Calculated properties

According to r2SCAN ΔSCF on r2SCAN+rVV10 geometries, a surface Hf atom (bonded to 5 O, and to N of the adsorbate; 0.8 Å below the adsorbate-free surface's top heavy atom) beside intact adsorbed NH3 on HfO2(001) (monoclinic, clean surface) (coverage 0.95 per nm²) (remark: its lab check passed, but had no case like this; the surface is metastable, as it has a lower form; less sure for a transition metal in a compound) has a Hf 4f7/2 binding energy shift relative to the substrate peak of 0.02 eV, a Hf 4f7/2 initial-state shift vs. the substrate line of -0.16 eV and a final-state contribution to the Hf 4f7/2 core-level shift relative to the substrate peak of 0.18 eV. According to r2SCAN ΔSCF on r2SCAN+rVV10 geometries, an N atom (in C4H12N2Sb; bonded to 2 C and Sb; one of 2 alike) of the adsorbed product of the step Si-H* + Sb(NMe2)3 → Si-Sb(NMe2)2* + HNMe2 on Si(100)-(2×1):H with H–Si–Si–H dimers (coverage 0.85 per nm²) (remark: not checked against measurements; the product may have lower forms; less sure, as electrons probably drifted into a level that the hole pulls down) has a core-level N 1s binding-energy shift (relative to N bonded to 2 C and Sb in gaseous Sb(NMe2)3) of -0.90 eV and a final-state (screening) part of the N 1s shift (relative to N bonded to 2 C and Sb in gaseous Sb(NMe2)3) of -1.36 eV. According to ωB97M-V//r2SCAN+rVV10, the reaction Zn* + Cl* + H2O(g) → Zn(OH)* + HCl(g) at a top Zn atom (originally bonded to 4 Cl) on δ-ZnCl2 (100) slab (1.82 nm² cell) (remark: not checked against measurements) has a ΔE of ligand uptake of 0.41 eV. At the RPBE//rev-vdW-DF2 level, the elementary step CH3CH(CH3)OH* → CH3CH(CH2)OH* + H* on F-covered Ru(0001) with 11.8 preadsorbed F atoms per nm² (1.02 nm² cell) (remark: the barrier may be too high, as the path starts above the reactants' lowest state; any barrier to entering the layer is left out) shows a saddle-point energy with respect to the gaseous reactant of 1.68 eV. According to HSE06+D3(BJ)//r2SCAN+rVV10, a cluster of 4 W atoms on α-cristobalite SiO2(101) terminated by 2.4 OSi(CH3)3 and 2.4 OH groups per square nanometer (lowest form found, unreacted with the surface) (remark: the same calculation in r2SCAN+rVV10 missed its lab check; may include a change of the surface itself; an atom lies within the surface; rests on an intact structure that is metastable against reacting with the surface) has an energy per atom to break the cluster up completely into isolated adatoms on the surface of 3.04 eV, a binding energy per atom relative to free atoms (positive = bound) of 3.72 eV and an E_frag (2 + 2 atoms, fragments adsorbed) of 4.87 eV. At the binary-encounter-Bethe (BEB) theory on G0W0 levels//ωB97X-D3(BJ) level, gaseous HfOF (name: fluorooxohafnium) (remark: not checked against measurements) shows a σ_ion (total, electron impact, 8 eV) of 0.000634 Å², a σ_ion (total, electron impact, 10 eV) of 0.337 Å², a σ_ion (total, electron impact, 12 eV) of 0.776 Å², a σ_ion (total, electron impact, 15 eV) of 1.76 Å², a σ_ion (total, electron impact, 20 eV) of 3.40 Å² and a σ_ion (total, electron impact, 30 eV) of 5.44 Å². According to r2SCAN-D4/SMD//B3LYP-D4, H3PO4 attack on a Si(OSiH3)F2-OSiH3 cluster representing SiO2 with Si–O bond rupture in aqueous medium (6 further explicit waters, etchant at 1 mol/L, associative path) (remark: this method missed its lab check; the change with temperature is unreliable) has a log₁₀(k_TST/s⁻¹) per bond (80 °C, [etchant] = 1 M) of 1.7 and a log₁₀(k_TST/s⁻¹) per bond (160 °C, [etchant] = 1 M) of 1.6. According to r2SCAN meta-GGA, a complex of cadmium at the indium position and silicon at the indium position in zinc-blende indium(III) phosphide (charge 0, Cs symmetry, local vibrational mode: the 8th highest of 8 found about its light atoms, in a phonon gap) (remark: its lab check passed, but had no case like this; further local modes may be missing) has a ²⁸Si→³⁰Si isotope shift of the harmonic frequency for the defect's Si atom of -1.7 1/cm. At the BEEF-vdW on rev-vdW-DF2 geometries level, an ordered monolayer of the carboxylic acid C7H6O2 (R-COOH → RCOO* + ½ H2, R = phenyl) on bare Ti(0001) (3.85 molecules per nm², 2 per cell) (remark: not checked against measurements; r2SCAN+rVV10's magnetism here may be an artefact) shows a Φ_bare of 4.53 eV. According to harmonic transition-state theory on RPBE//rev-vdW-DF2, the reaction MoCp(CO)2(NO)* → MoCp(CO)2* + NO* on Mo(321) precovered with 10.8 H per nm² (1.67 nm² cell) (remark: an adsorbed state may be short-lived; a lower path, on which other bonds change too, may exist; may be too fast, as any rise to the separated fragments isn't counted) has a log10 k_fwd (s⁻¹) at 200 °C of 4.1, a log10 k_fwd (s⁻¹) at 300 °C of 5.7 and a log10 k_fwd (s⁻¹) at 400 °C of 6.8. According to G0W0@ωB97X-D3(BJ)//ωB97X-D3(BJ), gaseous GeH2Cl (name: chlorogermyl radical) (remark: not checked against measurements) has a binding energy of occupied level 1, counted from the highest, with levels of like energy grouped of 9.1 eV, a binding energy of occupied level 2, counted from the highest, with levels of like energy grouped of 11.6 eV, a binding energy of occupied level 3, counted from the highest, with levels of like energy grouped of 12.0 eV, a binding energy of occupied level 4, counted from the highest, with levels of like energy grouped of 12.4 eV, a binding energy of occupied level 5, counted from the highest, with levels of like energy grouped of 13.1 eV and a binding energy of occupied level 6, counted from the highest, with levels of like energy grouped of 13.3 eV. At the HSE06 hybrid DFT level, interstitial H near the interface of pseudomorphic In0.5Ga0.5P on GaAs(001) (5.3 Å into the In0.5Ga0.5P from interface 1, bonded to 1 P at charge +1, bonded to 1 Ga at charge -1) (remark: one site in one model; a metastable level; its depth differs with its charge; this method missed its lab check) shows a trap energy E_T − E_V for the +1/0 transition, with respect to the GaAs valence band of 1.19 eV, an energy from the +1/0 defect transition level up to the GaAs CBM of 0.06 eV, a trap energy E_T − E_V for the +1/0 transition, with respect to the In0.5Ga0.5P valence band of 1.54 eV, an energy from the +1/0 defect transition level up to the In0.5Ga0.5P CBM of 0.22 eV, a trap energy E_T − E_V for the 0/-1 transition, with respect to the GaAs valence band of 0.54 eV and an energy from the 0/-1 defect transition level up to the GaAs CBM of 0.70 eV. At the r2SCAN ΔSCF level, a complex of germanium at the aluminum position and hafnium at the aluminum position in alpha-aluminum oxide (R-3c) (charge -2, atom: Ge with 3 O at 2.04 Å and 1 Al at 2.46 Å, part of the defect) (remark: such values missed their lab check) shows a Ge 2p core-level shift with respect to Ge_Al in the +1 charge state of -5.05 eV, an initial-state Ge 2p binding-energy shift with respect to the Ge_Al defect with charge +1 of -4.36 eV and a final-state contribution to the Ge 2p core-level shift relative to Ge on the Al site in charge state +1 of -0.69 eV. According to optB86b-vdW on r2SCAN geometries, vacancy-mediated migration of germanium in Al3Ru2 (I4/mmm) (starting from Ge on Ru's site and a vacancy of Ru, whose lowest pair has Ge moved to Al's site) (remark: the same calculation in r2SCAN missed its lab check; an upper bound) has an activation energy of diffusion at a fixed vacancy concentration of 2.61 eV. According to RPBE//rev-vdW-DF2, the bond scission of adsorbed CF4 that gives CF3* and F* on tungsten (110) has a transition-state energy relative to the adsorbed reactant of 1.44 eV and a saddle-point energy with respect to the gaseous reactant of 1.51 eV. At the r2SCAN+rVV10 level, an antipolar o-ZrO2 (100) film (Pbca, freestanding, 6 cation layers thick) (indexed on a 10.1 × 5.3 × 5.1 Å cell, with 4 H2O taken up on each face per 27 Å² cell) (remark: not checked against measurements; the bare film is only metastable; some molecules are loosely bound and turn easily; sensitive to the arrangement of H) shows a change in ionization potential relative to the bare film (from the bulk VBM, averaged over both surfaces) of 0.17 eV. According to GGA-PBEsol, randomly distributed Mg_Rh substitutional defects in rhodium metal (Fm-3m) (5.8 per 100 lattice sites) has a density of states at the Fermi level of 1.2 states/(eV atom). According to transition-state theory on RPBE with r2SCAN+rVV10's prefactor, Ru adatom at a close-packed Pt(100) step (remark: the same calculation in r2SCAN+rVV10 missed its lab check on barriers) has an edge-diffusion jump rate per path along the base of the step at 25 °C of 0.16 s⁻¹, an edge-diffusion jump rate per path along the base of the step at 100 °C of 80 s⁻¹, an edge-diffusion jump rate per path along the base of the step at 250 °C of 99000 s⁻¹ and an edge-diffusion jump rate per path along the base of the step at 400 °C of 5.1e+06 s⁻¹. According to PW6B95-D3(BJ)//ωB97X-D3(BJ), the ligand swap between (COD)Pt(CH3)2 and SiH2Cl2 in the gas phase, forming (COD)PtH(CH3) + SiHCl2CH3 (cod: 1,5-cyclooctadiene) (remark: not checked against measurements) has a ΔH of reaction at 298 K of -53.5 kJ mol⁻¹. According to rev-vdW-DF2, Ti substituting for Sc at the coincidence interface of Al3Sc(111) with two sheets of graphene (one solute atom per 0.87 nm², matched at 3:16 surface cells, rotated by 30°, graphene strained by 1.8% and 1.8%) (remark: not checked against measurements; an idealized interface, with no sites tried inside the graphene) has a minimum segregation energy over all sites, relative to a substitutional site in bulk Al3Sc (negative if bound) of -0.24 eV. At the B3LYP-D4/C-PCM with no outer waters level, Hf(C6H4O2)(H2O)6²⁺ (aq) (dodecahedral, singlet, ligand bound by 2 phenolic O; ligand, in any protonation state: catecholate) shows a shortest bond length from Hf to the ligand's phenolic O of 2.058 Å, a longest bond length from Hf to the ligand's phenolic O of 2.087 Å, a shortest hafnium–water bond length of 2.251 angstrom and a longest Hf–OH2 bond length of 2.324 angstrom. According to RPBE//r2SCAN+rVV10, the reaction In(CH3)3(g) → In(CH3)2* + CH3* (dissociative adsorption; In(CH3)2 goes to the Sb atom and CH3 to the Ga atom) at two bonded surface atoms (bare Ga and bare Sb) on clean GaSb (110) (1.58 nm² cell) (remark: not checked against measurements) has a reactant adsorption energy (negative if bound) of 0.30 eV and an energy change on going from the separated reactants to the product of -0.36 eV. At the r2SCAN meta-GGA level, lattice diffusion of F in fcc Ir (remark: this method missed its lab check) shows an E_m of the F–vacancy complex on Ir sites of 2.64 eV and a F interstitial migration energy barrier of 1.59 eV. According to RPBE on r2SCAN geometries, Ag impurity in titanium disilicide (Cmcm) (rich limits set by the pure elements or spontaneous vacancies, ignoring other compounds) (remark: not checked against measurements) has a Q_int (equilibrium, Ti-rich, from the most stable site) of 5.83 eV and a Q_int (equilibrium, Si-rich, from the most stable site) of 5.14 eV.